Computed values

Sr10As2Se7 [#12]; DFT-r2SCAN; E_form -2.08 eV/atom
Mg2ZnN2 [#73]; DFT-r2SCAN; E_form -0.65 eV/atom
Ho14Si3As13 [#187]; DFT-r2SCAN; E_form -1.61 eV/atom
CrTi3N4 [#221]; DFT-r2SCAN; E_form -1.65 eV/atom
NiCrO4 (nickel chromate) [#63]; r2SCAN+U; E_form -1.56 eV/atom
Ac2C3 [I-43d]; DFT-r2SCAN; E_form -0.14 eV/atom
ZrRuB [#51]; DFT-PBEsol; E_form -0.73 eV/atom
ordered Hf0.2Ti0.8N [#12]; DFT-r2SCAN; E_form -1.92 eV/atom
Mg3RuGa2 [#71]; DFT-r2SCAN; E_form -0.21 eV/atom
2H-tantalum diselenide; r2SCAN+rVV10; E_form -0.94 eV/atom
Yb2MgMnCo4Ni [Imma]; DFT-r2SCAN; E_form -0.08 eV/atom
Zn2GeSiAs4 [I-4]; DFT-r2SCAN; E_form -0.25 eV/atom
Cs2Mo6Se3S3 [#174]; r2SCAN+rVV10; E_form -0.91 eV/atom
Ag3TiCl6 [#163]; DFT-r2SCAN; E_form -1.14 eV/atom
Ag3Fe3Ga2Se8 [#81]; DFT-r2SCAN; E_form -0.41 eV/atom
Ba12TiO8(O2)6 [P-4]; DFT-r2SCAN; E_form -2.35 eV/atom